{"formula": "Zn2SiO4 in the amorphous state", "case": "reaction Zn-O + HCl → Zn-Cl + H-O of one molecule with one Zn-O bond, at one 1.92 Å bond picked for a low transition state and for a low product, with the attacked Zn bonded to 4 O, and the leaving O to 1 Si and 2 Zn at angles of 94° and 153° to the bond, in the product", "xc": "r²SCAN+rVV10", "remark": "a learned potential made the glass; other bonds change too; the molecule splits at another bond first; the attacked bond doesn't fully break", "Zn–O distance (attacked atom to leaving atom) [Å]": 2.03, "separation between the Zn under attack and the incoming molecule's Cl [Å]": 2.57, "distance of the transferred hydrogen atom from the molecule's chlorine atom [Å]": 4.03, "internuclear distance r from the migrating H to the leaving-group O [Å]": 1.02}
{"formula": "amorphous ZnSnO3", "case": "reaction Zn-O + NH3 → Zn-NH2 + H-O of one molecule with one Zn-O bond, at one 1.96 Å bond picked for a low product, with the attacked Zn bonded to 4 O, and the leaving O to 3 Zn and 1 Sn at angles of 98°, 109° and 148° to the bond, in the product", "xc": "r²SCAN+rVV10", "remark": "a learned potential made the glass; other bonds change too; the attacked bond doesn't fully break", "Zn–O distance (attacked atom to leaving atom) [Å]": 2.05, "separation between the Zn under attack and the incoming molecule's N [Å]": 2.00, "distance of the transferred hydrogen atom from the molecule's nitrogen atom [Å]": 3.12, "internuclear distance r from the migrating H to the leaving-group O [Å]": 0.98}